Computed values

With HSE06 with spin–orbit coupling, we obtain for electron carriers in CaLaAl3O7 (P21) a thermoelectric power (TEP) at 300 K with doping of 1e+18 per cubic centimetre of -408 μV/K, a thermoelectric power (TEP) at 300 K with doping of 1e+19 per cubic centimetre of -217 μV/K and a thermoelectric power (TEP) at 300 K with doping of 1e+20 per cubic centimetre of -71 μV/K.
With HSE06 with spin–orbit coupling, we obtain for hole carriers in ordered W0.5Mo0.5S2 (P-3m1) a thermoelectric power (TEP) at 300 K with doping of 1e+18 per cubic centimetre of 448 μV/K, a thermoelectric power (TEP) at 300 K with doping of 1e+19 per cubic centimetre of 252 μV/K, a thermoelectric power (TEP) at 300 K with doping of 1e+20 per cubic centimetre of 75 μV/K and a thermoelectric power (TEP) at 300 K with doping of 1e+21 per cubic centimetre of 34 μV/K.
With r2SCAN with spin–orbit coupling, we obtain for electron carriers in Na2PtO2 (Immm) a thermoelectric power (TEP) at 300 K with doping of 1e+18 per cubic centimetre of -611 μV/K, a thermoelectric power (TEP) at 300 K with doping of 1e+19 per cubic centimetre of -414 μV/K, a thermoelectric power (TEP) at 300 K with doping of 1e+20 per cubic centimetre of -232 μV/K and a thermoelectric power (TEP) at 300 K with doping of 1e+21 per cubic centimetre of -98 μV/K.
Calculations on electron carriers in Sr4SnTe5 (I4/mmm) with r2SCAN with spin–orbit coupling (remark: The undoped crystal's own electrons and holes change the coefficient by 10 μV/K or more up to 10¹⁸ per cm³ at 900 K, and the second set's often at heavier doping and lower temperature too. Those values hang on the gap, and on giving electrons and holes the same relaxation time. r2SCAN usually makes a gap too narrow. HSE06 gives these bands a gap of 1.08 eV) yield a thermoelectric power (TEP) at 300 K with doping of 1e+18 per cubic centimetre of -396 μV/K, a thermoelectric power (TEP) at 300 K with doping of 1e+19 per cubic centimetre of -201 μV/K, a thermoelectric power (TEP) at 300 K with doping of 1e+20 per cubic centimetre of -68 μV/K and a thermoelectric power (TEP) at 300 K with doping of 1e+21 per cubic centimetre of -34 μV/K.
With HSE06 with spin–orbit coupling, we obtain for holes in Nb3Sb2Te5 (I-43m) a thermoelectric power (TEP) at 300 K with doping of 1e+18 per cubic centimetre of 640 μV/K, a thermoelectric power (TEP) at 300 K with doping of 1e+19 per cubic centimetre of 442 μV/K, a thermoelectric power (TEP) at 300 K with doping of 1e+20 per cubic centimetre of 243 μV/K and a thermoelectric power (TEP) at 300 K with doping of 1e+21 per cubic centimetre of 73 μV/K.
Calculations on electron carriers in K3SbSe4 (R3c) with r2SCAN with spin–orbit coupling yield a thermoelectric power (TEP) at 300 K with doping of 1e+18 per cubic centimetre of -452 μV/K, a thermoelectric power (TEP) at 300 K with doping of 1e+19 per cubic centimetre of -258 μV/K, a thermoelectric power (TEP) at 300 K with doping of 1e+20 per cubic centimetre of -97 μV/K and a thermoelectric power (TEP) at 300 K with doping of 1e+21 per cubic centimetre of -46 μV/K.
Calculations on electron carriers in Sr3TeSe2 (P-3m1) with r2SCAN with spin–orbit coupling yield a thermoelectric power (TEP) at 300 K with doping of 1e+18 per cubic centimetre of -488 μV/K, a thermoelectric power (TEP) at 300 K with doping of 1e+19 per cubic centimetre of -293 μV/K, a thermoelectric power (TEP) at 300 K with doping of 1e+20 per cubic centimetre of -119 μV/K and a thermoelectric power (TEP) at 300 K with doping of 1e+21 per cubic centimetre of -30 μV/K.
With HSE06 with spin–orbit coupling, we obtain for hole carriers in PdGeSeS2 (C2/m) a thermoelectric power (TEP) at 300 K with doping of 1e+18 per cubic centimetre of 507 μV/K, a thermoelectric power (TEP) at 300 K with doping of 1e+19 per cubic centimetre of 311 μV/K, a thermoelectric power (TEP) at 300 K with doping of 1e+20 per cubic centimetre of 136 μV/K and a thermoelectric power (TEP) at 300 K with doping of 1e+21 per cubic centimetre of 32 μV/K.
Calculations on electron carriers in wurtz-stannite Ag2CdSiS4 with HSE06 with spin–orbit coupling yield a thermoelectric power (TEP) at 300 K with doping of 1e+18 per cubic centimetre of -305 μV/K, a thermoelectric power (TEP) at 300 K with doping of 1e+19 per cubic centimetre of -130 μV/K and a thermoelectric power (TEP) at 300 K with doping of 1e+20 per cubic centimetre of -35 μV/K.
Calculations on electron carriers in Ca2CdAs2 (Cmc21) with r2SCAN with spin–orbit coupling yield a thermoelectric power (TEP) at 300 K with doping of 1e+18 per cubic centimetre of -314 μV/K, a thermoelectric power (TEP) at 300 K with doping of 1e+19 per cubic centimetre of -173 μV/K, a thermoelectric power (TEP) at 300 K with doping of 1e+20 per cubic centimetre of -99 μV/K and a thermoelectric power (TEP) at 300 K with doping of 1e+21 per cubic centimetre of -38 μV/K.
With r2SCAN with spin–orbit coupling, we obtain for hole carriers in AgAlSnTe4 (I-4) (remark: The undoped crystal's own electrons and holes change the coefficient by 10 μV/K or more up to 10¹⁹ per cm³ at 900 K, and the second set's often at heavier doping and lower temperature too. Those values hang on the gap, and on giving electrons and holes the same relaxation time. r2SCAN usually makes a gap too narrow. HSE06 gives these bands a gap of 0.96 eV) a thermoelectric power (TEP) at 300 K with doping of 1e+18 per cubic centimetre of 335 μV/K, a thermoelectric power (TEP) at 300 K with doping of 1e+19 per cubic centimetre of 166 μV/K, a thermoelectric power (TEP) at 300 K with doping of 1e+20 per cubic centimetre of 91 μV/K and a thermoelectric power (TEP) at 300 K with doping of 1e+21 per cubic centimetre of 52 μV/K.
Calculations on electron carriers in ordered Sc0.125Ga0.875N (Cm) with r2SCAN with spin–orbit coupling yield a thermoelectric power (TEP) at 300 K with doping of 1e+18 per cubic centimetre of -293 μV/K, a thermoelectric power (TEP) at 300 K with doping of 1e+19 per cubic centimetre of -120 μV/K and a thermoelectric power (TEP) at 300 K with doping of 1e+20 per cubic centimetre of -32 μV/K.